{"compound": "Hf4Co2SnSb", "space_group": "P-1", "method": "HSE06", "remark": "doubtful: it includes the strain energy of another functional's geometry", "mixing enthalpy with respect to P21/m Hf2CoSn and P21/m Hf2CoSb [meV per atom]": 0.970}